Calculated properties

With r²SCAN+rVV10, we obtain for the reaction O-H* + TiBr4 → O-TiBr3* + HBr on methylated amorphous SiO2 (a model of SiOCH), with 2.8 Si-CH3 and 1.4 OH per nm² (1.45 nm² cell) (remark: one patch of a glass that a learned potential made; the slab may have a lower form) a length of the new Ti-O bond in the product of 1.77 Å.

With optB88-vdW//rev-vdW-DF2, we obtain for the (112) surface of NbAl3 (space group I4/mmm) (axes: 3.8 × 3.8 × 8.6 Å) (remark: not checked against measurements) a surface energy of 1.73 J/m².

Calculations on antipolar orthorhombic (Pbca) HfO2 with Si on 6.25% of the cation sites (clamped to the polar phase's (001) plane at -2% biaxial strain, in its own lowest orientation, one quasi-random Hf30Si2O64 cell) with r²SCAN+rVV10 (remark: not checked against measurements) yield an energy relative to the polar Pca21 film of -7.5 meV per formula unit.

Calculations on a Hg substitutional on Ga (Hg_Ga) in wurtzite gallium(III) nitride (space group P63mc, hexagonal) (BTE-RTA, T = 300 K, q = -1, n_def = 1e20 cm⁻³, carrier-phonon scattering not included) with HSE06 (partly with r²SCAN force constants) + T-matrix and Boltzmann transport (remark: the same calculation in r2SCAN missed its lab check on dopants that give free carriers; the defect's scattering is probably a little low; from a small supercell, whose images affect the defect strongly) yield a phonon frequency (below which 50% of the heat is carried) of 3.6 THz and a phonon mean free path (below which 50% of the heat is carried) of 130 nm.